{"formula": "Si(001)-(2×1):H with non-rebonded SB steps", "case": "reaction SiHSiH3(g) + H* → SiH2(SiH3)* (insertion in a surface bond) at a surface Si atom at a step's edge, 4.73 nm² slab cell", "xc": "r2SCAN+rVV10", "remark": "a structure isn't fully relaxed", "zero-point correction to the reaction energy (from the separated reactants to the product) [eV]": 0.13}